Computed values

BiSbSeTe2 (R-3m), two-dimensional structure, 3 layers
functional: MS0
remark: doubtful
electron affinity: 4.6 eV

ZrMoSe4 (Cm), sheet, 2 layers
functional: r2SCAN+D3(BJ)
remark: doubtful
ionization energy: 6.0 eV

WTi2IrO8 (Cmm2), substitutional F impurity at the O site (site 2 of 4), 6.25% F
functional: HSE06
remark: doubtful: this method may have relaxed the cell to another structure than the given one
density of states within about 0.4 eV of the Fermi level: 0.114 states/eV per atom

InGaSe2 (P3m1)
functional: HSE06@PBE
calculated band gap: 1.1 eV